Formula & Case & Functional & Remark & Result \\
\hline
Cr(CO)$_{6}$ adsorbed on the clean α-Al$_{2}$O$_{3}$(0001) surface & coverage 0.73 per nm², intact & rev-vdW-DF2//r2SCAN+rVV10 & not checked against measurements & adsorption energy (negative if bound) -0.99 eV \\
amorphous Ga$_{2}$O$_{3}$ & O atom (bonded to 3 Ga; 3.31 Å from the defect) at an O vacancy holding one H (charge +1; as H on metal; the missing O was bonded to 3 Ga; nearest metals Ga at 1.8 Å, Ga at 1.9 Å, Ga at 2.4 Å, Ga at 3.3 Å and Ga at 3.6 Å) & HSE06 on r2SCAN geometries & such values missed their lab check; a learned potential made the glass & ¹⁷O quadrupolar coupling constant C_Q 5.92 MHz \\
gaseous AuBr2 & name: gold dibromide & B2GP-PLYP-D3(BJ)//ωB97X-D3(BJ) & not checked against measurements & IE_v 10.03 eV; vertical first electron affinity 4.19 eV; adiabatic electron affinity (EA_a) 4.27 eV; VDE of the anion 4.40 eV \\
single Ru adatom at an Si-decorated B step of Ru(0001) (triangular microfacet, Si in every third edge site) & - & PBEsol & the same calculation in r2SCAN+rVV10 missed its lab check on metal adatoms; functionals disagree on its spin; the added element's arrangement is assumed & adatom binding energy at the foot of the step, relative to the free atom (negative if bound) -6.759 eV \\
α-cristobalite SiO$_{2}$(101) surface with 4.9 single silanol groups per nm² & N atom (in C7H20HfN3; bonded to H, C and Hf; accepting an H bond from O) of the adsorbed product of the step O-Hf(NEtMe)3* + MeNH2 → O-Hf(NHMe)(NEtMe)2* + HNEtMe (earlier: Hf(NEtMe)4 binds at O-H and loses NEtMe as HNEtMe), coverage 0.61 per nm² & r2SCAN+rVV10 & the product may have lower forms & bond distance R(N–H) 1.02 Å; bond distance R(N–C) 1.47 Å; bond distance R(N–Hf) 2.11 Å; H···A hydrogen-bond length (accepted from O) 1.65 Å; vertical position with respect to the top non-H surface atom prior to adsorption 1.6 Å \\
reaction SiF$_{3}$CH$_{3}$* → CH$_{3}$* + SiF$_{3}$* on Si-terminated PtSi(011) (axes b < a < c) & - & RPBE//rev-vdW-DF2 & - & transition-state energy referenced to the vapor-phase reactant 2.10 eV \\
reaction Mo((CH3)3CN)2Cl2* + SiH3* → Mo((CH3)3CN)2Cl* + SiH3Cl* on Mo(110) & - & r2SCAN+rVV10//rev-vdW-DF2 & the same calculation in rev-vdW-DF2 missed its lab check; only an estimate, as no saddle converged; the top lies below the separated reactants or products & activation energy E$_{a}$ (reference: reactants adsorbed separately) 0.74 eV \\
sinoite (Si$_{2}$N$_{2}$O) & nearest-neighbor F$_{\mathrm{O}}$–V$_{\mathrm{O}}$ pair, charge +1, C1 but nearly Cs symmetry, atom: the defect's F, with 2 Si as neighbours & HSE06 at r2SCAN's lattice & - & Einstein frequency along the stiffest axis (all other atoms fixed) 453 1/cm \\